crystal; system; method; remark; E_LUMO − E_vac of the slab after reaction, with any gaseous byproduct removed [eV]
amorphous SiO2 with 4.1 OH per nm²; "reaction (O)2BCl* + H2O → (O)2B(OH)* + HCl (co-reactant's ligand exchange; following O-H* + BCl3 → O-BCl2* + HCl and then O-H* + O-BCl2* → (O)2BCl* + HCl; the grafted B is bonded to two O of the surface), 1.45 nm² cell"; HSE06-D3(BJ)//r2SCAN+rVV10; one patch of a glass that a learned potential made; -1.46
H-saturated Si(100)-2×1 (two H per dimer, one on each Si); reaction Si-H* + Y(MeCp)3 → Si-Y(MeCp)2* + MeCpH (ligand exchange on a hydrogen-ended surface), 1.18 nm² cell; HSE06-D3(BJ)//r2SCAN+rVV10; its k-points omit Γ, so the gap may be too wide; -2.46